When the reaction O-H* + Ru(EtCp)2 → O-Ru(EtCp)* + EtCpH (Ru(EtCp)2 = bis(ethylcyclopentadienyl)ruthenium) at a full inhibitor layer of 1,2,4-triazole (bound by triazole + OH* → C2H2N3* + H2O; 3.4 per nm²), less one molecule per cell, on amorphous SiO2 surface with an OH density of 4.1 nm⁻² (lateral cell area: 1.45 nm²) is calculated with ωB97M-V//r²SCAN+rVV10 (remark: not checked against measurements; one patch of a glass that a learned potential made; the slab has a lower form), the transition-state energy (relative to the separated reactants) is 1.44 eV, the activation barrier (from the adsorbed state) is 2.41 eV, the reaction energy (from the separated reactants to the adsorbed products) is 0.49 eV and the reaction energy (from the separated reactants to the separated products) is 1.76 eV.